Formula  Symmetry  Case  Functional  Quasihole lifetime at 2 eV from one-shot GW [fs]  Inelastic scattering length of holes at 2 eV in the G0W0 approximation [nm]  Inelastic mean free path of electrons at 5 eV from one-shot GW [nm]
trigonal Zn3SbTe2  P3m1  start: r²SCAN  G₀W₀@r²SCAN  3.0  1.4  2.1